B3LYP-D4/C-PCM with 12 explicit outer waters predicts that [MnCl(OH)(H2O)4](aq) (octahedral, S = 5/2) has an average manganese–chlorine bond length of 2.541 angstrom, a d_avg(Mn–OH) of 2.132 angstrom, an average Mn–O distance to the coordinated water molecules of 2.275 angstrom, a hydrogen-bond number N_HB (donor: solute, acceptor: outer waters) of 8 and a number of H-bonds accepted from outer-shell waters of 5. B3LYP-D4/C-PCM with 12 explicit outer waters predicts that aqueous [MnCl(H2O)5]²⁺ (octahedral, quintet) has an average manganese–chlorine bond length of 2.266 angstrom, an average Mn–O distance to the coordinated water molecules of 2.083 angstrom, a hydrogen-bond number N_HB (donor: solute, acceptor: outer waters) of 9 and a number of H-bonds accepted from outer-shell waters of 2.